First-principles data

monoclinic cobalt aluminum silicide Co4Al5Si in C2/m by r2SCAN meta-GGA → work of adhesion to Ru(0001) by r2SCAN 4.01 J/m², energy of the interface with Ru(0001) by r2SCAN 0.72 J/m², wetting ratio with Ru(0001) by r2SCAN 0.713
tetragonal intermetallic HfNbAg in P4/nmm by r2SCAN meta-GGA → work of adhesion to Ru(0001) by r2SCAN 2.66 J/m², energy of the interface with Ru(0001) by r2SCAN 1.61 J/m², wetting ratio with Ru(0001) by r2SCAN 0.472
Zr2IrZn in P21/m by r2SCAN meta-GGA → work of adhesion to Ru(0001) by r2SCAN 3.63 J/m², energy of the interface with Ru(0001) by r2SCAN 0.67 J/m², wetting ratio with Ru(0001) by r2SCAN 0.645
rhombohedral niobium aluminum carbide Nb5Al2C3 in R-3m by r2SCAN meta-GGA → work of adhesion to Ru(0001) by r2SCAN 5.25 J/m², wetting ratio with Ru(0001) by r2SCAN 0.933
cubic intermetallic Nb3Mo5 in Im-3m by r2SCAN meta-GGA → work of adhesion to Ru(0001) by r2SCAN 4.31 J/m², wetting ratio with Ru(0001) by r2SCAN 0.766
orthorhombic ordered TiGe0.25Si1.75 in I2_12_12_1 by r2SCAN meta-GGA → work of adhesion to Ru(0001) by r2SCAN 4.95 J/m², wetting ratio with Ru(0001) by r2SCAN 0.88